First-principles data

Within r2SCAN+rVV10, monoclinic (P21/c) HfO2 with Sn on 18.8% of the cation sites (stress-free, one quasi-random Hf26Sn6O64 cell) is found to have an effective coordination number of tin of 6.3, a mean Sn bond length of 2.098 Å, an effective coordination number of hafnium of 6.6, a mean Hf bond length of 2.123 Å, an effective coordination number of oxygen of 3.4 and a mean O bond length of 2.121 Å.
HfO$_{2}$ in the tetragonal P42/nmc phase with 12.5% tin substitution on the cation sublattice (stress-free, Hf$_{28}$Sn$_{4}$O$_{64}$ SQS supercell, one configuration) was studied in r2SCAN+rVV10 (remark: the tetragonal cell is distorted, and is tetragonal only on average), where its effective coordination number of tin equals 5.7, its mean Sn bond length equals 2.062 Å, its effective coordination number of hafnium equals 6.4, its mean Hf bond length equals 2.126 Å, its effective coordination number of oxygen equals 3.2 and its mean O bond length equals 2.119 Å.
Within r2SCAN+rVV10, polar o-HfO$_{2}$ with 25% of the cations replaced by Sn (stress-free, Hf$_{24}$Sn$_{8}$O$_{64}$ SQS supercell, one configuration) is found to have an effective coordination number of tin of 6.3, a mean Sn bond length of 2.106 Å, an effective coordination number of hafnium of 6.7, a mean Hf bond length of 2.128 Å, an effective coordination number of oxygen of 3.3 and a mean O bond length of 2.122 Å.
Within r2SCAN+rVV10, polar o-Hf$_{0.5}$Zr$_{0.5}$O$_{2}$ with 6.25% of the cations replaced by Sn ((111) thin film under 0% biaxial strain, one quasirandom Hf$_{15}$Zr$_{15}$Sn$_{2}$O$_{64}$ supercell) is found to have an effective coordination number of tin of 6.5, a mean Sn bond length of 2.115 Å, an effective coordination number of hafnium of 6.8, a mean Hf bond length of 2.132 Å, an effective coordination number of zirconium of 6.8 and a mean Zr bond length of 2.145 Å.
Within r2SCAN+rVV10, a rutile TiO$_{2}$/SnO$_{2}$ (100) superlattice (monoclinic Pc, 2:2 cation planes per period, zero-stress geometry) (remark: not checked against measurements) is found to have a Sn effective coordination number of 6, a maximum tin offset with respect to its site in the ideal structure of 0.06 Å and a maximum oxygen offset with respect to its site in the ideal structure of 0.10 Å.
Within r2SCAN+rVV10, Sn-doped rutile TiO$_{2}$ (1 Sn replacing Ti in 8 formula units) (sp. gr. C2/m, zero applied stress) (remark: not checked against measurements) is found to have a Sn effective coordination number of 6, a maximum tin offset with respect to its site in the ideal structure of 0.00 Å and a maximum oxygen offset with respect to its site in the ideal structure of 0.09 Å.